Calculated properties

## ordered PtSe0.75S0.25Te, sheet
DFT-PBEsol results
remark: doubtful: the cell and its end members may not have kept one structure
E_mix (reference: PtSeTe and PtSTe sheets of the same type): -1.336 meV atom⁻¹

## hexagonal Li3P (P63/mmc), point defect Cd_Li (9-fold site), doped at 1 in 54, biaxially strained by +2% in the (0001) plane
DFT-HSE06 results
calculated maximum gap around the Fermi energy: 0.687 eV
calculated energy of the lowest unoccupied state relative to the highest occupied state: 0.000 eV
largest local magnetic moment (spin contribution): 0.075 Bohr magnetons

## zabuyelite (Li2CO3) (C2/c), (001) surface, 5.8 Å film
RPBE results
remark: doubtful: it includes the strain energy of another functional's geometry
specific surface energy: 0.13 J/m^2

## MgCdSn2O6 (R3), In substituting for Sn (site 1 of 2), 1 in 8
DFT-PBEsol results
substitution energy: 2.40 eV